DFT results

Formula; Symmetry; Method; Remark; Result
GaIn3SbPAs2; Cm; PBEsol; -; enthalpy of formation -0.15 eV per atom
GaInAl2; P4/mmm; r²SCAN; doubtful; "N(E) within ~0.2 eV of E_F 0.381 states/eV per atom; average band velocity magnitude at E_F 12.54 10⁵ m/s"